Calculated properties

scalar-relativistic r2SCAN predicts that a pair of neutral Al and Ta atoms in vacuum (collision: head-on, energy: CM frame, electronic state: lowest found) (remark: not checked against measurements) has a r_min(E = 300 eV) of 0.777 Å, a r_min(E = 1000 eV) of 0.550 Å and a r_min(E = 3000 eV) of 0.3816 Å.